ordered Ag2Sb0.25As0.75 (space group Amm2), cell parameters taken from Cu8SbAs3; DFT-PBE; mean nearest-neighbour distance: 2.453 Å; average distance from the Ag site to its first coordination shell: 2.681 Å
wurtzite zinc selenide, (10-10) biaxial strain, ε_∥ = +2.4%, ε_⊥ = 0; DFT-PBE; mean nearest-neighbour distance: 2.510 Å; shortest Se–neighbor distance in the first coordination shell: 2.510 Å; longest Se bond length in the first coordination shell: 2.541 Å